Simulation summary

Al2CS [R3m], (11-20) surface plane, 6.9 Å film by r2SCAN+D3(BJ) -> ionization energy 5.0 eV
Ba2CuO2Br [R-3m], neutral vacancy on the barium sublattice, 24-atom cell, from the pure elements by PBE (remark: doubtful: it includes the strain energy of another functional's geometry) -> defect formation energy 6.1 eV
In2SnSiO7 [Cm] by PBEsol -> volume 13 Å³/atom
Hf3Ta2C5 [Immm] by PET-OMat-S (machine-learned potential) -> energy of formation -0.9 eV/atom